Computed values

r2SCAN gives AuLaOSe in Cmme (at a temperature of 300 K) an a-axis lattice thermal conductivity of 3.2 W m⁻¹ K⁻¹, a b-axis lattice thermal conductivity of 4.1 W m⁻¹ K⁻¹ and a lattice thermal conductivity along the c axis of 1.1 W m⁻¹ K⁻¹.

r2SCAN gives CaO3Sr2 in Fddd (at a temperature of 300 K) a lattice thermal conductivity (kL) of 6.2 W m⁻¹ K⁻¹, a lattice thermal conductivity κl in the absence of isotopic disorder of 6.2 W m⁻¹ K⁻¹, a phonon thermal conductivity for a grain size of 100 nm of 3.3 W m⁻¹ K⁻¹, a lattice thermal diffusivity of 2.7 mm²/s, a volumetric heat capacity at constant volume of 2.28 MJ/(m³ K) and a mode-heat-capacity-weighted average anharmonic linewidth as a percentage of frequency of 2.8.